Calculated properties

crystal, system, method, lowest harmonic wavenumber [1/cm]
gaseous Mn(C14H23)2 (C14H23 has SMILES CC(C)c1cc(C(C)C)c(C(C)C)[cH-]1), "from the crystal with space group P-1, 1 formula unit per primitive cell", rev-vdW-DF2, 23